r2SCAN+D3(BJ) run on GaSe (C2/m) finished: cell length a = 16.58 Å, b-axis lattice constant = 3.757 Å, c = 9.806 Å, calculated density = 5.015 g/cm3, mean nearest-neighbour (NN) spacing = 2.436 Å, β (conventional cell) = 104.7 ° [experimental value: GaSe (hexagonal, P63/mmc): density 5.03 g/cm³]
r2SCAN run on RbFeS2 (Immm), Ni substituting for Fe, 1 in 8 finished: cell length a = 5.420 Å, b-axis lattice constant = 6.911 Å, c = 11.50 Å, doped-site bond distance d_avg, averaged over the 4 nearest neighbours = 2.193 Å, lattice volume change on a per-atom basis = -0.547 %
r2SCAN run on γ-Ti3O5 (C2/c), Hf substituting for Ti (site 2 of 2), 1 in 12 finished: cell length a = 10.20 Å, b-axis lattice constant = 5.044 Å, c = 7.239 Å, doped-site bond distance d_avg, averaged over the 6 nearest neighbours = 2.086 Å, lattice volume change on a per-atom basis = 1.802 %
r2SCAN run on Y5C (R-3m) finished: cell length a = 3.600 Å, c = 45.45 Å
r2SCAN run on ordered ZnS0.6Se0.4 (R3m), P incorporated on the S sublattice (site 2 of 3), 11.1% P finished: cell length a = 3.880 Å, c = 47.90 Å, doped-site bond distance d_avg, averaged over the 4 nearest neighbours = 2.311 Å, lattice volume change on a per-atom basis = 0.164 %
r2SCAN run on Ca2LaSe3 (P-3m1) finished: cell length a = 4.216 Å, c = 10.49 Å
r2SCAN run on NbMo6 (R-3) finished: cell length a = 11.86 Å, c = 2.748 Å, calculated density = 9.959 g/cm3, mean nearest-neighbour (NN) spacing = 2.720 Å, average bond length from Nb to its 8 closest atoms = 2.759 Å
PBEsol run on UNiB4 (I4/mmm), P incorporated on the B sublattice (3-fold site), 1 in 32 finished: cell length a = 7.419 Å, c = 8.490 Å, doped-site bond distance d_avg, averaged over the 3 nearest neighbours = 1.928 Å, lattice volume change on a per-atom basis = 1.521 %